Calculated properties

1. Ga8PAs7 (P2), Al substituting for Ga (site 3 of 4), 1 in 16: TASK calculated widest gap near the Fermi level 1.826 eV, calculated gap between filled and empty levels 1.826 eV
2. (110)-oriented As2BaMgSr surface (Cmc21), film 13.1 angstroms in thickness: HISS+SOC electron affinity 1.69 eV
3. Na2AgCl3 (I4/mmm), (110) surface, 11.1 Å film: N12-SX calculated band gap 3.69 eV
4. (101)-oriented NbV5W4 surface (P4/mmm), film 12.0 angstroms in thickness: r2SCAN+SOC density of states within about 0.2 eV of the Fermi level 0.884 states/eV per atom
5. AlCu5Ti6 (P4mm), neutral copper vacancy (site 1 of 5), supercell of 48 atoms: GGA-PBEsol density of states within about 0.4 eV of the Fermi level 0.607 states/eV per atom
6. Ti2CuAl4 (R3m): EAM (force field) (remark: without LO-TO splitting) highest zone-center phonon frequency 284 cm-1
7. CaGe6Mn4 (I-42m): r²SCAN (remark: doubtful) volume 16.8 Å³/atom
8. AlB2-type B2Ti (P6/mmm), indium substituting for titanium, 1 out of 8: rMS-RPBEl substitution energy 6.61 eV
9. Heusler Co2FeGe, chromium substituting for iron, 1 out of 8: r2SCAN+rVV10 (remark: doubtful: it includes the strain energy of another functional's geometry) substitution energy 0.16 eV
10. W3Mo (C2/m): r²SCAN lattice constant a 10.50 Å, lattice constant b 8.956 Å, lattice constant c 2.738 Å
11. GeRh3Y2 (R-3m), calcium substituting for yttrium, 1 out of 8: rMS-RPBEl density of states within about 0.4 eV of the Fermi level 0.534 states/eV per atom
12. (010)-oriented C3Ti2Zr2 surface (C2/m), film 8.1 angstroms in thickness: vdW-DF3-opt1 (remark: doubtful: it includes the strain energy of another functional's geometry) surface energy 3.15 J/m2
13. MnFeNi14 (P4/mmm), neutral Ni vacancy (site 1 of 5), 32-atom cell: GGA-PBEsol mean outward shift of the defect site's first shell of neighbours -0.023 Å, largest shift of a host atom 0.031 Å
14. La2NbO5 (I4/m): DD-r2SCANH calculated widest gap near the Fermi level 3.121 eV, calculated gap between filled and empty levels 3.121 eV
15. AlF6MnTl (P312), neutral helium interstitial defect, supercell of 27 atoms: PBE0-1/3 calculated widest gap near the Fermi level 7.228 eV, calculated gap between filled and empty levels 7.228 eV, net spin moment of the cell 15 μB, largest spin moment on one atom 4.497 μB
16. BiS2Sc, (010) surface slab, approximately 7 Å in thickness, {11-20}-oriented in the parent hexagonal frame, lanthanum in place of the outermost scandium: GGA-PBEsol (remark: doubtful: the cells may differ in a second way, such as a distortion that only some of them made, so their differences needn't come from the stated change) electron affinity 2.94 eV